MoHO2F + H → MoO2F + H2 reaction with all species adsorbed on Mo(110) by r²SCAN+rVV10//rev-vdW-DF2 (remark: the same calculation in rev-vdW-DF2 missed its lab check; only an estimate, as no saddle converged) -> E_a relative to separately adsorbed reactants 1.70 eV